Calculated properties

Formula	Space group	System	measured	Method	Remark	Computed electronic band gap [eV]
KIO2F2 (potassium difluoroiodate)	Pca21	(100)-oriented surface, d_slab = 4.1 Å	-	HSE06 hybrid DFT	-	5.8
ordered Ta2W0.5Mo0.5	P4/mmm	-	-	HSE12s+SOC	-	0.0
MoB (molybdenum monoboride)	I41/amd	(100)-oriented surface, d_slab = 4.7 Å	bulk MoB (α, I41/amd): band gap = 0 eV (metallic, no gap)	HSE12s	-	0.0
Co2Al	Cmmm	-	-	r2SCAN meta-GGA	-	0.0
Cs2CdTe2	Ibam	-	-	GW (G₀W₀@r²SCAN)	-	3.3
lizardite-1T (Mg3H4Si2O9)	-	two-dimensional structure, 1L nanosheet	-	HSE06+D3	-	4.8
PbGe11O16	C222	-	-	r2SCAN meta-GGA	doubtful: two programs disagree under PBEsol	1.1
Ba4In2TeSe7	P1	-	-	DFT (PBEsol)	-	0.0
ordered Nb3Se0.5S0.5	Pm-3	-	-	revTPSS	-	0.0
Mg6Ga5Al(001)	Immm	d_slab = 12.8 Å	-	r2SCAN meta-GGA	-	0.0
RaAg2SnS4(010)	I222	d_slab = 7.2 Å	-	HSE06 hybrid DFT	-	2.8
Rb2PdF3Cl(110)	Amm2	d_slab = 8.9 Å	-	HSE06 hybrid DFT	-	3.6
TaCo2Te3	P21/m	sheet, 2 layers	-	r²SCAN+rVV10	-	0.0
CaMnF6(001)	Fm-3m	d_slab = 8.1 Å	-	HSE06 hybrid DFT	-	5.1
Ti3In(100)	I4/mmm	d_slab = 8.0 Å	-	DFT (PBEsol)	-	0.0
Ba2Sr2Zn(110)	I4/mmm	d_slab = 8.7 Å	-	r2SCAN meta-GGA	-	0.0
B5PAs2Sb2(010)	Imm2	d_slab = 3.5 Å	-	MS-PBEl	-	0.0
AuF2	Cmce	sheet, 1 layer	-	HSE06+D3(BJ)	-	0.0
HfCo6Si6(10-11)	P6/mmm	d_slab = 11.0 Å	-	HSE06 hybrid DFT	-	0.0
Mg4In2N	I41/amd	(110) surface, 7.7 Å film	-	r2SCAN meta-GGA	-	0.0
ErMnO3 (erbium manganite)	Pnma	-	ErMnO3 (hexagonal, P63cm): band gap = 1.6 eV (approximate value)	PBEsol+DMFT	4f levels left out	0.0
ZnPbS2	P4/mmm	-	-	WC	-	0.0
NbMoCuAl3	P63mc	-	-	HSE03	-	0.0
Ga4AlN3P2(100)	C2	d_slab = 3.8 Å	-	HISS	-	0.5
Pb2Sn4Zn2SeS7	P1	-	-	sX-LDA	-	0.9
Ca2MgPt2	-	thin (100)-oriented layer, approx. thickness 9 Å, Ba instead of the outermost Ca	-	HISS	-	0.0
ZrNi2Cu(100)	I4/mmm	d_slab = 5.7 Å	-	HSE03+SOC	-	0.0
Ta4Ru(100)	I4/m	d_slab = 7.2 Å	-	HSE12s	-	0.0
TiTaW4(100)	Cmmm	d_slab = 8.9 Å	-	HSE06 hybrid DFT	-	0.0
Sc5Rh6Ga	Immm	(001) surface, 6.7 Å film	-	HSE06 hybrid DFT	-	0.0
Zr2Ge	P4/nmm	(001) surface, 7.7 Å film	-	DFT-LDA	-	0.0
Ta6Mo3W2Co	Immm	-	-	HSE12	-	0.0